[rev-vdW-DF2] HF on Al-terminated Al3Ta(110) with 17.2 F atoms per nm² preadsorbed, slab cell with a surface area of 1.4 nm² (remark: the surface itself rearranges; the layer rearranges into a lower form than its reference; the layer has a lower arrangement that the search missed; may include a further rebuilding of the surface; the layer is metastable): q_Bader(ads) = -0.04 e, change in surface work function after adsorption = -0.36 eV, maximum harmonic vibrational wavenumber of the adsorbate = 2421 cm-1
[r²SCAN+rVV10] clean InP(110) surface, reaction InCH3(g) → InCH3* (adsorption of a growth species), in-plane supercell area 1.47 nm² (remark: not checked against measurements): adsorption energy E_ads (negative if bound) = -1.97 eV
[r²SCAN ΔSCF on r²SCAN+rVV10 geometries] rutile SnO2(110) hydroxylated to 4.7 terminal OH and 4.7 bridging OH per nm², C atom (in CH3O3S; bonded to 3 H and S) of the adsorbed product of the step OH* + MeSO3H → O3SMe* + H2O, at a coverage of 0.78/nm² (remark: not checked against measurements; the product may have lower forms): C 1s core-level shift relative to C bonded to 3 H and S in gas-phase MeSO3H = -1.45 eV, initial-state part of the C 1s shift (relative to C bonded to 3 H and S in gaseous MeSO3H) = -0.40 eV, final-state (screening) part of the C 1s shift (relative to C bonded to 3 H and S in gaseous MeSO3H) = -1.05 eV
[LAK on r²SCAN geometries] amorphous 3:1:2 indium-gallium-zinc oxide, Zn atom (bonded to 4 O; 3.68 Å from the defect) at interstitial H (charge +1; as a hydroxyl; nearest metals Zn at 2.4 Å, In at 2.5 Å, Zn at 2.7 Å, In at 2.8 Å and Ga at 2.8 Å) (remark: such values missed their lab check; a learned potential made the glass): C_Q(⁶⁷Zn) = -15.7 MHz
[r²SCAN-D4//ωB97X-D3(BJ)] reactant complex of the gas-phase protolysis Cu(P(CH3)3)(acac) + HCl → Cu(P(CH3)3)Cl + Hacac, singlet; Hacac: acetylacetone (enol), acac: acetylacetonate (remark: not checked against measurements): ΔH(298 K) relative to separated reactants = -62.3 kJ/mol
[DD-r²SCAN] alpha-aluminum(III) oxide, V_O–Ga_Al, most favourable atomic arrangement for each defect charge (remark: not checked against measurements): lowest of the three principal elastic dipole components, charge +2, Fermi level pinned to the VBM (positive = lattice dilation) = 4.0 eV, intermediate principal value of the force dipole tensor (elastic dipole, positive for dilation of the crystal) in the +2 charge state, EF at the valence band top = 5.4 eV, largest eigenvalue of the defect force-dipole tensor at charge +2, with the Fermi level at the valence band edge (positive when the defect expands the lattice) = 20.9 eV
[RPBE//rev-vdW-DF2] HfNCl3* + H* → HfNCl2* + HCl* step on the (100) surface of HfN with mixed Hf/N termination (remark: freeing the products takes more than this barrier; a much lower path may exist; the path's real top is probably higher; only an estimate, as no saddle converged; a reactant or product has no intact minimum): activation barrier with respect to the separately adsorbed reactants = 2.79 eV
[optB88-vdW//rev-vdW-DF2] surface reaction CH3OH_ads → CH3O_ads + H_ads on Mo(110) with 5.3 × 10¹⁴ cm⁻² of preadsorbed Cl, slab cell with a surface area of 1.12 nm² (remark: not checked against measurements): ΔE_rxn (species adsorbed separately) = -1.15 eV
[HSE06 ΔSCF on r²SCAN geometries] amorphous In-Zn oxide (In:Zn = 1:3), hydroxyl's O at an O vacancy holding two H (charge +2) (remark: a learned potential made the glass): O 1s binding energy shift scatter (1σ, 7 sites) = 0.33 eV
[PBEsol ΔSCF on r²SCAN+rVV10 geometries] hydroxylated (001) surface of anatase TiO2 with 4.7 terminal OH groups per nm², O atom (in CH3O3S; bonded to S) of the adsorbed product of the step OH* + MeSO3H → O3SMe* + H2O, at a coverage of 0.78/nm² (remark: its lab check passed, but had no case like this; the real surface's full reconstruction is left out; the product may have lower forms): O 1s core ionization energy (relative to the vacuum level of the surface with no adsorbate, calibrated using one experimental peak) = 537.46 eV, O 1s binding energy shift relative to the substrate peak = 1.78 eV
[transition-state theory on r²SCAN+rVV10] a single Ni adatom at a B step (with a triangular microfacet) of Cu(111) (remark: this method missed its lab check on barriers): step-down hop rate per path at 25 °C = 470 s⁻¹, step-down hop rate per path at 100 °C = 42000 s⁻¹, step-down hop rate per path at 250 °C = 7e+06 s⁻¹, step-down hop rate per path at 400 °C = 1.2e+08 s⁻¹
[HSE06 on r²SCAN geometries] amorphous In-Ga-Zn oxide (In:Ga:Zn = 1:1:4), O atom (neighbours Ga at 1.84 Å (which has 4 O), Zn at 1.95 Å (4 O), Zn at 1.98 Å (5 O), Zn at 2.29 Å (4 O); 3.01 Å from the defect) at interstitial H (charge -1; as H on metal; nearest metals Zn at 1.6 Å, Zn at 1.7 Å, In at 2.9 Å, In at 2.9 Å and Zn at 3.0 Å) (remark: such values missed their lab check; a learned potential made the glass; usually not the lowest form at this charge): C_Q (e²qQ/h) of ¹⁷O = -3.13 MHz, quadrupole asymmetry parameter η = 0.55
[a mean-field microkinetic model on rev-vdW-DF2 (worse than guessing on published processes)] ruthenium deposition on Ru(10-15) via successive (η6-PhEt)Ru(η4-butadiene) and NH3 thermal ALD half-cycles, doses: 10 Pa for 2 s then 100 Pa for 10 s, with 5 s purges, PhEt: ethylbenzene (remark: this model missed its lab check; every site acts as a step edge in the model; the precursor already loosens a ligand as it lands; the model has no sink for the precursor's carbon, so any that stays limits growth; no growth of Ru, with solid C favoured; that may be false, as this functional puts deposition too far uphill): net Ru growth per cycle at 400 °C = 0.024 atoms/nm²
[hybrid DFT (HSE06)] elemental silicon, N_Si–Ge_Si, total magnetic moment 0 μB for q = +1 and 1 μB for q = 0 (remark: such values missed their lab check): Franck–Condon energy EFC in final charge state +1, from the ground-state geometry of initial charge state 0 = 0.26 eV, mean number of phonons emitted (Huang–Rhys factor) on relaxing in charge state +1 from the charge 0 geometry = 15, effective harmonic phonon energy of the q = +1 potential energy curve in the +1/0 configuration coordinate diagram = 18 meV, Franck–Condon energy EFC in final charge state 0, from the ground-state geometry of initial charge state +1 = 0.42 eV, mean number of phonons emitted (Huang–Rhys factor) on relaxing in charge state 0 from the charge +1 geometry = 23, effective harmonic phonon energy of the q = 0 potential energy curve in the +1/0 configuration coordinate diagram = 18 meV
[DFT (r2SCAN)] moly disilicide [I4/mmm, tetragonal], cleavage along a (001) plane doped with Zr at Mo sites, C11b structure, Zr sheet of 2.44 nm⁻² or 1 per 4 primitive surface cells, uncharged cell, fracture plane between atomic layers spaced 1.33 Å, Si outermost on each face: decohesion stress at 0.25 Å opening without atomic relaxation = 25.9 GPa, decohesion stress at 0.45 Å opening without atomic relaxation = 32.6 GPa, decohesion stress at 0.57 Å opening without atomic relaxation = 33.4 GPa, decohesion stress at 0.65 Å opening without atomic relaxation = 33.2 GPa, decohesion stress at 0.9 Å opening without atomic relaxation = 29.8 GPa, decohesion stress at 1.4 Å opening without atomic relaxation = 16.9 GPa
[ωB97M-V//ωB97X-D3(BJ)] the gas-phase ion-pair formation e⁻ + CoCp(NCMe) → CoCp⁻ + MeCN⁺ + e⁻, NCMe: acetonitrile (remark: not checked against measurements; a ground state's spin is unsure; a structure keeps a stray imaginary mode): thermodynamic threshold (T = 0 K) = 12.57 eV